Computed values

orthorhombic GeSc2Se2Te2 (Imm2) by DFT (PBE) => formation enthalpy -0.97 eV/atom
VSSe (P63mc), sheet, 1 layer by PBE+D3(BJ) => formation enthalpy -0.74 eV/atom
monoclinic Ni2GeSi (P2_1/m) by DFT (PBEsol) => formation enthalpy -0.46 eV/atom
trigonal Pd2HgTe3 (P-3m1) by optB88-vdW => formation enthalpy -0.29 eV/atom